Simulation summary

| crystal | case | theory | remark | 0 K thermochemical threshold energy [eV] |
|---|---|---|---|---|
| electron-attachment-induced cleavage of vapor-phase PH2(NiPr2) into neutral PH(NiPr2) and the atomic hydrogen anion | - | B2GP-PLYP-D3(BJ)//ωB97X-D3(BJ) | not checked against measurements | 2.47 |
| gas-phase ion-pair formation e⁻ + BCl2(OSiMe3) → BCl2⁺ + OSiMe3⁻ + e⁻ | - | CCSD(T)//ωB97X-D3(BJ) | not checked against measurements | 10.85 |
| the gas-phase dissociative ionization e⁻ + Mo(CO)5(py) → Mo(CO)4(py)⁺ + CO + 2 e⁻ | py: pyridine | B2GP-PLYP-D3(BJ)//ωB97X-D3(BJ) | not checked against measurements | 8.91 |
| the gas-phase dissociative ionization e⁻ + Sc(NH2)(NEtMe)2 → Sc(NH2)(NEtMe) + NEtMe⁺ (rearranged) + 2 e⁻ | - | PBE0-D3(BJ)//ωB97X-D3(BJ) | not checked against measurements | 8.84 |
| gas-phase dissociative ionization e⁻ + Nb(tBu)Cl4 → Nb(tBu)Cl3 + Cl⁺ + 2 e⁻ | - | ωB97M-V//ωB97X-D3(BJ) | not checked against measurements | 15.76 |
| the gas-phase dissociative electron attachment e⁻ + CoCp(NCMe) → Co(NCMe) + Cp⁻ | NCMe: acetonitrile | ωB97M-V//ωB97X-D3(BJ) | not checked against measurements; a ground state's spin is unsure; spin-contaminated | 1.98 |
| gas-phase ion-pair formation e⁻ + Te(NHMe)(NEtMe) → Te(NEtMe)⁻ + NHMe⁺ (rearranged) + e⁻ | - | r2SCAN-D4//ωB97X-D3(BJ) | not checked against measurements | 6.37 |
| gas-phase dipolar dissociation e⁻ + Co(CF3)(CO)4 → Co(CF3)(CO)3⁻ + CO⁺ + e⁻ | - | r2SCAN-D4//ωB97X-D3(BJ) | not checked against measurements; the double hybrid and the other functionals disagree | 12.95 |